Simulation summary

With DFT (r2SCAN), we obtain for Ag2Sc2HfS6 (P-31m) a vibrational free energy F_vib at T = 50 K of 34 meV atom⁻¹, a vibrational free energy F_vib at T = 100 K of 30 meV atom⁻¹, a vibrational free energy F_vib at T = 200 K of 11 meV atom⁻¹, a vibrational free energy F_vib at T = 298 K of -19 meV atom⁻¹, a vibrational free energy F_vib at T = 600 K of -152 meV atom⁻¹ and a vibrational free energy F_vib at T = 1000 K of -387 meV atom⁻¹.
Calculations on HoAgTe2 (P-421m) with r2SCAN+rVV10 yield a vibrational free energy F_vib at T = 50 K of 16 meV atom⁻¹, a vibrational free energy F_vib at T = 100 K of 7 meV atom⁻¹, a vibrational free energy F_vib at T = 200 K of -25 meV atom⁻¹, a vibrational free energy F_vib at T = 298 K of -69 meV atom⁻¹, a vibrational free energy F_vib at T = 600 K of -249 meV atom⁻¹ and a vibrational free energy F_vib at T = 1000 K of -548 meV atom⁻¹.